{"formula": "cubic Pt₇Pd", "sg": "Fm3̄m", "xc": "PET-MAD-S 1.6 (machine-learned potential)", "remark": "without LO-TO splitting", "highest zone-center phonon frequency [cm-1]": 197}
{"formula": "AuCuSnTe3", "sg": "P21/m", "xc": "PET-OMAD-S (machine-learned potential)", "remark": "without LO-TO splitting", "highest zone-center phonon frequency [cm-1]": 219}
{"formula": "W2RuCo3", "sg": "R-3m", "xc": "PET-OMat-S (machine-learned potential)", "remark": "without LO-TO splitting", "highest zone-center phonon frequency [cm-1]": 386}
{"formula": "hexagonal YAuSi", "sg": "P6₃/mmc", "xc": "hybrid DFT (HSE06)", "remark": "without LO-TO splitting", "highest zone-center phonon frequency [cm-1]": 324}
{"formula": "tetragonal Cs₂UO₄ (cesium uranate)", "sg": "I4/mmm", "xc": "r2SCAN+D3(BJ)", "remark": "without LO-TO splitting", "highest zone-center phonon frequency [cm-1]": 670}
{"formula": "monoclinic Ba₃Ga₄Pb₂", "sg": "C2/m", "xc": "SevenNet-l3i5 (machine-learned potential)", "remark": "without LO-TO splitting", "highest zone-center phonon frequency [cm-1]": 156}
{"formula": "tetragonal Ca₂Ir₄GaSi₃", "sg": "P4̄m2", "xc": "DFT-PBEsol", "remark": "without LO-TO splitting", "highest zone-center phonon frequency [cm-1]": 453}
{"formula": "tetragonal Ba₂PH", "sg": "P4/nmm", "xc": "PET-OMat-S (machine-learned potential)", "remark": "without LO-TO splitting", "highest zone-center phonon frequency [cm-1]": 919}
{"formula": "monoclinic Sn₃Ge₄SeTe₆", "sg": "C2/m", "xc": "PET-OMat-S (machine-learned potential)", "remark": "without LO-TO splitting", "highest zone-center phonon frequency [cm-1]": 133}
{"formula": "tetragonal CaRuFeP₂", "sg": "I4̄m2", "xc": "MACE-MPA-0 (machine-learned potential)", "remark": "without LO-TO splitting", "highest zone-center phonon frequency [cm-1]": 340}
{"formula": "trigonal Ti₃Pt₂NiGe₃", "sg": "P3m1", "xc": "PET-OMat-S+D3(BJ) (machine-learned potential)", "remark": "without LO-TO splitting", "highest zone-center phonon frequency [cm-1]": 324}
{"formula": "cubic NbPt₂", "sg": "Fd3̄m", "xc": "DFT-PBEsol", "remark": "without LO-TO splitting", "highest zone-center phonon frequency [cm-1]": 307}